DFT results

Task: estimate the hybrid DFT (HSE06) result for tetragonal SnIrNiTi (space group #119) (remark: doubtful: differences from other cells or methods may come from unequal k-meshes, smearings or other settings).
Answer: minimum optical phonon frequency ω_min at the Γ point (imaginary modes negative) 126.7 cm⁻¹

Q: What does rev-vdW-DF2 give for tetragonal SnInZn (space group #129)?
A: The near-Fermi-level density of states (DOS, window half-width ≈ 0.2 eV) is 0.406 states/eV per atom.

Q: What does BLYP give for rhombohedral InK3Cl6 (space group #148)?
A: The elastic stiffness coefficient c44 is 6.24 GPa, the Poisson's ratio ν_H in the Hill approximation is 0.298, the polycrystalline P-wave velocity is 3.180 km/s, the polycrystalline transverse sound velocity is 1.707 km/s and the Debye temperature Θ_D from the average sound velocity is 175.0 K.

Q: What does DFT-PBEsol give for rhombohedral cadmium metastannate (space group #161) (remark: doubtful)?
A: The static dielectric constant is 16.

Task: estimate the DFT-PBEsol result for monoclinic SnCu2BaS2Se2 (space group #5).
Answer: cell volume per atom 24 Å³/atom

Q: What does hybrid DFT (HSE06) give for tetragonal K2N3I (space group #127)?
A: The cell volume per atom is 24 Å³/atom.

Task: estimate the r²SCAN+D3(BJ) result for trigonal ZrLiNaF6 (space group #149).
Answer: highest Γ-point phonon frequency of the simulation cell 581.3 cm⁻¹ and mixing enthalpy with respect to P-31m Na2ZrF6 and P-31m Li2ZrF6 13.75 meV/atom

Q: What does hybrid DFT (HSE06) give for BaCaCu2Zn2 (space group P-3m1)?
A: The cell volume per atom is 24 Å³/atom.